Computed values

When YIn$_3$Ga$_3$AlN$_8$ in Pm, #6 is calculated with PET-MAD-S 1.6+D3(BJ) (machine-learned potential), the E$_{form}$ is -0.67 eV per atom.
We ran DFT (PBEsol) on the (10-10) surface plane of ZrN (zirconium nitride) in P6$_3$/mmc, #194 (8.2 Å slab) and found that its surface energy per unit area is 1.75 J m-2.
When the (11-20) surface of delafossite PdCoO2 in R-3m (4.3 Å film) is calculated with DFT (PBE), the avg. NN distance r$_{NN}$ is 1.881 Å, the geometric slab thickness excluding atomic radii is 2.802 Å and the smallest interatomic separation is 1.832 Å.
We ran DFT (LDA) on the (001) surface plane of MnSe$_2$ (manganese diselenide) in Pa-3, #205 (11.6 Å slab) (remark: not the ground state) and found that its net spin moment is 0.67 μ_B/atom.
We ran DFT (r2SCAN) on the PbCdSe$_2$(100) surface in Pmn2$_1$, #31 (8.1 Å slab) and found that its E$_{vac}$ − E$_{CBM}$ is 3.88 eV.
When Pb$_3$CdSn$_2$TeSe$_5$ in Cmmm, #65 is calculated with WC, the electronic DOS in a window of about ±0.4 eV centered on the Fermi energy is 0.091 states/eV per atom.
We ran DFT (PBE) on the (100) surface of ZrCuSiAs in P4/nmm (9.1 Å film) and found that its electron work function is 4.47 eV.
When Sn at the Bi position in Rb$_2$Sc$_2$Bi$_2$S in I4/mmm, #139 (1 of 10 replaced) is calculated with DFT (PBE), the substitution energy is 0.60 eV.